Q: What does DD-PBE0 on HSE06 geometries give for the (H$_{i}$–V$_{Ga}$) defect complex in GaP (charge -1, spin 1/2, about Cs symmetry, nucleus: P with 3 Ga at 2.32 to 2.34 Å, 3.67 Å from the atom with the most spin, mean of 2 alike) (remark: the isotropic part lacks core polarization)?
A: The ³¹P Fermi contact hyperfine constant is 102 MHz and the dipolar ³¹P hyperfine coupling T (A∥ = A$_{iso}$ + 2T) is 19.4 MHz.